scattering in proportion to the density of states in r2SCAN with spin-orbit coupling predicts that Bi2Po2Te [R-3m] (temperature: 300) has a S (undoped, T = 300 K, τ⁻¹ ∝ DOS) of 10 μV/K.